compound, symmetry, case, theory, remark, result
ZrAuCu4, F-43m, "neutral Au vacancy, 24-atom cell", HSEsol, -, average DOS within approximately ±0.4 eV of the Fermi level 0.373 states/eV per atom
Hf2TiSe4Te2, -, two-dimensional structure, PBEsol, doubtful, E_vac − EF 5.06 eV